{"formula": "TaPd2", "sg": "Fmmm", "xc": "MS-B86bl", "calculated E_gap [eV]": 0.00}
{"formula": "(110) Ag4Cu surface", "sg": "C2/c", "case": "8.7 Å thin film", "xc": "HISS", "calculated E_gap [eV]": 0.00}